We ran r²SCAN on HSE06 geometries on Ga on Si's site next to Ga on Si's site in 4H-SiC [P63mc] (4H polytype, charge -1, spin 1/2, on the hexagonal site of Si and the hexagonal site of Si, about Cs symmetry) and found that its net unpaired spin on all carbon atoms combined is 0.92 electrons, its net unpaired spin on all gallium atoms combined is 0.05 electrons and its net unpaired spin on all silicon atoms combined is 0.03 electrons.